Simulation summary

1. cubic BN (F-43m) with a 3.12% Se fraction on the N sublattice (2.7×10²¹ cm⁻³), periodically doped with neutral impurities, r2SCAN cell parameters from before doping: DFT-r2SCAN (remark: not checked against measurements) mean linear lattice strain if the cell were freed 1.211 %, linear lattice strain per dopant density 4.56 Å³, computed change in the band gap from the dopants' lattice strain alone -0.048 eV
2. hexagonal GaN (P63mc) with Hg substituting for 6.25% of the Ga atoms (2.7×10²¹ cm⁻³), periodically doped with neutral impurities, r2SCAN cell parameters from before doping: DFT-r2SCAN (remark: not checked against measurements) mean linear lattice strain if the cell were freed 0.895 %, lattice strain along c if the cell were freed 1.451 %, lattice strain perpendicular to c if the cell were freed 0.618 %, linear lattice strain per dopant density 3.26 Å³, computed change in the band gap from the dopants' lattice strain alone -0.208 eV